Computed values

formula & space group & system & theory & remark & result \\
\hline
single W adatom on the Cu(111) surface whose outermost layer is one-quarter Pt & - & - & r2SCAN+rVV10 & the adatom is metastable, as it's lower once it enters or rearranges the surface; the added element's arrangement is assumed & ΔE$_{ex}$ (exchange with a surface atom) -2.070 eV \\
otherwise clean GaN(10-10), with one Sc atom in the nearest like top site that isn't bonded to the site & - & reaction NH3(g) + CH3* → NH2* + CH4(g) (exchange with a surface group; the molecule's H atom bonds to the surface group's C atom, and the rest of the molecule stays on the surface) at a surface Ga atom, a neighbouring N bears H, 1.32 nm² cell & HSE06-D3(BJ)//r2SCAN+rVV10 & not checked against measurements & reactant adsorption energy (negative if bound) -1.60 eV; net reaction energy including product desorption, from separated reactants to separated products -1.09 eV; ΔE$_{rxn}$ from the separated reactants to the adsorbed products, prior to desorption -1.48 eV; ΔE$_{des}$ of the gaseous product 0.39 eV \\
amorphous mixed oxide of indium, gallium and zinc in the atomic proportions 5:1:3 & - & O atom (bonded to 1 In, 1 Ga and 2 Zn at 1.86 to 2.37 Å), quenched, defect-free, sample ID 6 & HSE06 on r2SCAN geometries & such values missed their lab check; a learned potential made the glass & ¹⁷O quadrupole coupling constant (C_Q) -3.77 MHz \\
amorphous gallium-zinc oxide (2:1 Ga:Zn) & - & Ga atom (bonded to 4 O; 3.80 Å from the defect) at an O vacancy with one H 3.4 Å away (charge +1; as H on metal; the missing O was bonded to 2 Ga and 1 Zn; the metals nearest to the vacant site are Ga at 1.7 Å, Ga at 2.0 Å, Zn at 2.1 Å, Ga at 3.3 Å and Zn at 3.4 Å) & DFT (r2SCAN) & such values missed their lab check; a learned potential made the glass & NQCC C_Q for Ga-71 21.9 MHz; asymmetry η$_{Q}$ of the quadrupole coupling tensor 0.71 \\
hydroxylated monoclinic HfO2(001), with 7.6 bridging OH per nm² & - & O atom (bonded to N, and to Hf of the surface) of intact adsorbed N2O, coverage 0.95 per nm² & HSE06 ΔSCF on r2SCAN+rVV10 geometries & its lab check passed, but had no case like this; less sure, as electrons probably drifted into a level that the hole pulls down & O 1s core ionization energy (relative to the vacuum level of the surface with no adsorbate, calibrated using one experimental peak) 540.93 eV; O 1s relative binding energy (substrate line set to zero) 5.62 eV \\
C & Fd-3m & S on C's site next to interstitial C, charge +2, C1 symmetry & DFT (r2SCAN) & - & shortest C–C bond length at the defect 1.301 Å; net integrated spin magnetization 0 μ_B \\
aqueous reaction [WO$_{3}$(OH)]⁻ + C$_{6}$H$_{5}$NO$_{2}$ → [WO$_{2}$(C$_{6}$H$_{4}$NO$_{2}$)(OH)$_{2}$]⁻ & - & ligand, in any protonation state: picolinate & ωB97M-V/SMD//B3LYP-D4 with no outer waters & not checked against measurements, and ωB97M-V/SMD's mean absolute error on binding constants is 9.3 log units & log10(K$_{eq}$) at T = 25 °C 4.6; standard molar Gibbs energy of reaction at 25 °C -26.1 kJ mol⁻¹ \\
H$_{2}$PO$_{4}$⁻-assisted hydrolysis of the Si–N bond in Si(NHSiH$_{3}$)$_{3}$-NH$_{2}$ (a silicon nitride cluster model) in aqueous solution & - & extra explicit waters: 3, etchant: 1 M, mechanism: associative & ωB97M-V/SMD//B3LYP-D4 & this method missed its lab check; another of the molecules may react from a side branch more easily; ωB97M-V's Si-N barriers are far below those from measured etch rates & ΔE‡_elec(gas) contribution to ΔG‡ (25 °C) -53.7 kJ mol⁻¹; continuum solvation term of the activation Gibbs energy ΔG‡ at 25 °C 33.1 kJ mol⁻¹; ZPE correction to the activation free energy at 25 °C 8.1 kJ mol⁻¹; −TΔS‡ at 25 °C 63.1 kJ mol⁻¹ \\